DFT results

r2SCAN+rVV10 run on Y2C(0001) on a Te(10-10) substrate finished: shortest distance across = 2.94 Å, interface dipole = -0.721 eV
r2SCAN+rVV10 run on P63/mmc Ru(0001) on P21 Te2O5(100), fit 2 finished: shortest distance across = 1.96 Å, interface dipole = -1.92 eV
r2SCAN+rVV10 run on ScPt3(100) on a Bi2GeO5(100) substrate, coincidence cell 2 finished: shortest distance across = 2.08 Å, interface dipole = -0.872 eV
r2SCAN+rVV10 run on Pb(111) on an YInO3(11-20) substrate finished: shortest distance across = 2.34 Å, interface dipole = 0.235 eV